Calculations on Te substituting for Cl (site 1 of 2) in GaCuCl$_{2}$I$_{2}$ (P1) (substituted fraction x = 1/12) with r2SCAN meta-GGA yield a substitution energy E$_{sub}$ of 1.95 eV.
With PET-OMAD-S (machine-learned potential), we obtain for Tl substituting for Sn (next to 1 Ge and 3 Sn) in Sn5Ge4Si3 (Cm) (1 in 15) a substitution energy E$_{sub}$ of 0.74 eV.
With DFT-LDA, we obtain for Co substituting for Pd (next to 6 Au, 2 Cr and 4 Pd) in CrPd3Au2 (P2/m) (1 in 12) (remark: doubtful: it includes the strain energy of another functional's geometry) a substitution energy E$_{sub}$ of 0.99 eV.
With DFT (PBEsol), we obtain for Cu substituting for Fe in Hf2Fe2Zn (P4/mbm) (1 in 12) a substitution energy E$_{sub}$ of 0.02 eV.
With PET-MAD-S 1.6 (machine-learned potential), we obtain for Zn substituting for Mg (site 1 of 3) in Cd$_{3}$Mg$_{3}$S$_{4}$Te$_{2}$ (Cm) (substituted fraction x = 1/9) a substitution energy E$_{sub}$ of 1.45 eV.
With r2SCAN+SOC, we obtain for Cl substituting for Te (next to 3 Pd) in PdHfTe$_{4}$ (P-3m1) (substituted fraction x = 1/16) (remark: doubtful: it includes the strain energy of another functional's geometry) a substitution energy E$_{sub}$ of -0.48 eV.
Calculations on W substituting for Si (site 1 of 3) in HP2-SiS2 (P21/c) (1 in 12) with optB88-vdW (remark: doubtful: it includes the strain energy of another functional's geometry) yield a substitution energy E$_{sub}$ of 2.25 eV.
Calculations on Cr substituting for Mg in cubic magnesium silicide (substituted fraction x = 1/32) with r2SCAN+rVV10 (remark: doubtful: it includes the strain energy of another functional's geometry) yield a substitution energy E$_{sub}$ of 1.16 eV.